Computed values

r²SCAN+rVV10 run on C15H13BrO4 [No. 2] finished: atomic volume = 9.6 A^3/atom
r2SCAN run on FeAsP [No. 31] finished: atomic volume = 13.8 A^3/atom
r2SCAN run on AuTa2S4 [No. 44] finished: atomic volume = 21.3 A^3/atom
r2SCAN run on PrP5O14 [No. 14] finished: atomic volume = 13.1 A^3/atom
r2SCAN run on Ca6MgAg5 [No. 10] finished: atomic volume = 25.9 A^3/atom
r2SCAN run on Hf4FeCo3 [No. 139] finished: atomic volume = 15.8 A^3/atom
r²SCAN+U run on LiFe(SeO4)2 [No. 12] finished: atomic volume = 12.2 A^3/atom
r²SCAN+rVV10 run on ytterbium oxychloride [No. 166] finished: atomic volume = 18.2 A^3/atom
r2SCAN run on Ti2RhAu [P4/mmm] finished: atomic volume = 15.6 A^3/atom
r2SCAN run on CaIr2Al2 [P4/mbm] finished: atomic volume = 16.0 A^3/atom
r²SCAN+rVV10 run on KCu2VCl8 [P-1] finished: atomic volume = 23.9 A^3/atom
r2SCAN run on AgPuO4 [No. 65] finished: atomic volume = 14.1 A^3/atom
r²SCAN+rVV10 run on AuGaSe2 [No. 121] finished: atomic volume = 25.8 A^3/atom
r2SCAN run on LaMn2GeN [No. 63] finished: atomic volume = 16.7 A^3/atom
r2SCAN run on Pa3As4 [I-43d] finished: atomic volume = 22.7 A^3/atom
r2SCAN run on MgPtCu4 [F-43m] finished: atomic volume = 13.1 A^3/atom